DFT results

[r2SCAN meta-GGA] (21-31) Fe2P-type Pt2Ge surface (#189): surface energy γ = 1.3 J m⁻²
[r2SCAN meta-GGA] (120) FeAsTe surface (#18), spin-unpolarized: surface energy γ = 1.0 J m⁻²
[r2SCAN meta-GGA] (1-11) CuAg2SO3F4 surface (#1): surface energy γ = 0.2 J m⁻²
[r2SCAN meta-GGA] LiCa4AuSi2 (I4/mcm), (301) surface: surface energy γ = 0.8 J m⁻²
[r2SCAN meta-GGA] (001) Al3CoCr4 surface (#123): surface energy γ = 2.0 J m⁻²
[r2SCAN meta-GGA] (112) Ca4P2Te surface (#122): surface energy γ = 0.8 J m⁻²
[r²SCAN+rVV10] (100) InSe surface (#87): surface energy γ = 0.5 J m⁻²
[r2SCAN meta-GGA] (01-12) trigonal Cs3Sb2Br9 surface (#164): surface energy γ = 0.1 J m⁻²